First-principles data

optB88-vdW//r²SCAN+rVV10 predicts that the reaction Mo(CO)6 → Mo(CO)5* + CO on (-111) facet of monoclinic HfO2 bearing 2.3 terminal and 2.3 bridging hydroxyl (OH) groups per square nanometer (simulation cell cross-section 1.31 nm²) (remark: r2SCAN+rVV10 missed its lab check on barriers) has an activation barrier (from the adsorbed state) of 1.26 eV and a transition-state energy (relative to the separated reactants) of 0.39 eV.
transition-state theory on r²SCAN+rVV10 gives the reaction [C8H18O3P]* + Ru(tmm)(CO)3 → [C8H18O3P]Ru(tmm)(CO)2* + CO (Ru(tmm)(CO)3 = tricarbonyl(trimethylenemethane)ruthenium) at a full inhibitor layer of octylphosphonic acid (bound by OctPO3H2 + OH* → PC8H18O3* + H2O; 4.1 per nm²), less one molecule per cell, on amorphous SiO2 with 4.1 OH/nm² (in-plane cell area 1.45 nm², pressure of the gas 10 Pa) (remark: not checked against measurements; an unconfirmed saddle; one patch of a glass that a learned potential made; the reference layer relaxed to a lower form; the slab has a lower form; with estimated vibrations) a Arrhenius activation energy of the reaction from the adsorbed state (250 °C) of 2.20 eV, a log10 of the prefactor of the reaction from the adsorbed state in s⁻¹ (250 °C) of 11.9, a log10 of the rate constant of the reaction from the adsorbed state in s⁻¹ (250 °C) of -9.3, a log10 of the reverse rate constant in s⁻¹ (250 °C) of 10.2 and a log10 of the reaction probability per collision (250 °C) of -22.6.
transition-state theory on rev-vdW-DF2//r²SCAN+rVV10 gives tris(tert-butoxy)(hydroxy)silane adsorbed on a full inhibitor layer of (dimethylamino)trimethylsilane (bound by SiMe3(NMe2) → SiC5H14N* + ½ H2; 2.0 per nm²) on clean W(110) surface (in-plane cell area 1.48 nm², pressure of the gas 10 Pa) (remark: not checked against measurements; with estimated vibrations) a log10 of the equilibrium fractional coverage by the intact molecule, ignoring reactions (250 °C) of -9.1.
transition-state theory on optB88-vdW//r²SCAN+rVV10 predicts that hydridodimethylaluminium adsorbed on a full inhibitor layer of butanethiol (bound by BuSH → C4H9S* + ½ H2; 5.6 per nm²), less one molecule per cell, on bare TiN(100) (1.78 nm² cell) (remark: not checked against measurements; the reference layer relaxed to a lower form; with estimated vibrations) has a Arrhenius activation energy of molecular desorption (250 °C) of 1.11 eV, a log10 of the rate constant of molecular desorption in s⁻¹ (150 °C) of 6.6, a log10 of the rate constant of molecular desorption in s⁻¹ (250 °C) of 9.2 and a log10 of the rate constant of molecular desorption in s⁻¹ (350 °C) of 10.9.